Computed values

compound, space group, case, method, remark, result
a parallel bilayer of GaSe in AbbA BccB stacking, -, "under a vertical pressure of 8 GPa, sites lettered from the bottom, anions in capitals", rev-vdW-DF2 with spin-orbit coupling, not checked against measurements, mean electrostatic potential at the upper layer's atoms minus the lower's -62.7 mV
wurtzite gallium(III) nitride, P6₃mc, "indium-vacancy pair (In_Ga–V_Ga), charge -2, spin 1/2, about Cs symmetry, nucleus: N with 2 Ga at 1.90 Å and 1 In at 2.07 Å, with the most spin", HSE06, -, net p spin on the atom (in its PAW sphere) 0.535 electrons
P replacing Si at a (111) twin boundary in NiSi (MnP-type), -, solute coverage of 2.63 nm⁻², LAK + Landauer transport, the same calculation in r2SCAN missed its lab check on pure metals' clean boundaries; may not be converged, specific resistance added to the clean boundary's -0.010 fΩ m²; specific resistance 1.61 fΩ m²; mean electron reflection probability 49.5 %; Landauer conductance per area 0.3067 ×10¹⁵ S/m²
Si at the Cu(111)/B1-TaN(111) CSL interface (Ta termination), -, "solute coverage 1 atom per 0.72 nm², 13:9 coincidence cell, 13.9° rotation, TaN strained -2.3% and -2.3%", PBEsol, "the same calculation in r2SCAN missed its lab check; an idealized interface, with no sites tried inside the TaN; the partner has distorted; the conductor would break within itself first", Rice-Wang change in the work of separation per solute atom (negative if embrittling) (solute on the TaN fracture surface) 0.25 eV
Pt2Si, I4/mmm, "free-standing 0.77 nm diameter [100] nanowire, 12 atoms per repeat, as Pt8Si4", r²SCAN, -, density of states at the Fermi level 0.798 states/(eV atom)
gaseous WCl4I2, -, -, ωB97X-D3(BJ), -, dipole moment 0.00 D
a-InGaZnO (In:Ga:Zn = 2:3:1), -, "Ga atom (bonded to 4 O; to 5 O without the defect; 3.00 Å from the defect) at interstitial H (charge -1; as H on metal; nearest metals Ga at 1.7 Å, In at 1.9 Å, Ga at 2.8 Å, Ga at 3.0 Å and Ga at 3.0 Å)", LAK on r²SCAN geometries, such values missed their lab check; a learned potential made the glass; usually not the lowest form at this charge, quadrupole coupling C_Q of ⁷¹Ga 31.4 MHz
"vacancy-compensated Li-doped Pca2₁ Hf₀.₅Zr₀.₅O₂, Li on 6.25% of cation sites and vacancies on 4.69% of O sites", -, "no applied stress, one SQS realization with cell contents Hf₁₅Zr₁₅Li₂O₆₁", HSE06, not checked against measurements; the polar phase is strongly distorted, lattice constant a 5.217 Å; lattice constant b 5.056 Å; lattice constant c 5.098 Å
Hf on Si's site near the interface of Hf0.5Zr0.5O2/SiO2 on Si(001), -, "2.5 Å into the amorphous SiO2 from interface 2, the first interface of SiO2 with Hf0.5Zr0.5O2, at a site bonded to 4 O", HSE06, one site in one model, "net spin moment (charge state 0) 0.00 μB; length of the Hf atom's shortest bond, to O (charge state 0) 1.900 Å; intrinsic atomic orbital (IAO) charge of the Hf atom (charge state 0) 1.65 e"
CHCCCHCHO* dissociation to CHCCCHCO* + H* at the (100) surface of iridium, -, -, rev-vdW-DF2, this method missed its lab check, activation barrier from the adsorbed reactant 0.64 eV
"fluorinated monoclinic HfO2(-111), with 18.3 F per nm²", -, "Zr atom (bonded to 4 Cl, and to 3 F of the surface) of intact adsorbed ZrCl4, coverage 0.76 per nm²", HSE06 ΔSCF on r²SCAN+rVV10 geometries, "its lab check passed, but had no case like this; the surface is metastable, as it has a lower form; partly dissociated, with a bond stretched by over 18%; its calibration, in a metal, may not carry over; less sure for a transition metal in a compound", "core-level Zr 3d5/2 binding energy (from the vacuum level of the adsorbate-free surface, calibrated to one measured line) 188.92 eV"
clean (110) surface of tungsten, -, "surface W atom (bonded to 10 W, and to 2 C and W of the adsorbate; 0.1 Å above the adsorbate-free surface's top heavy atom) beside intact adsorbed W(CO)6, coverage = 0.88/nm2", RPBE ΔSCF on r²SCAN+rVV10 geometries, "its lab check passed, but had no case like this; partly dissociated, with a bond stretched by over 18%; at best metastable, as a reacted form is lower", "core-level W 4f7/2 binding energy (from the Fermi level, calibrated to one measured line) 31.44 eV; core-level W 4f7/2 binding-energy shift (relative to the substrate's own line) 0.05 eV"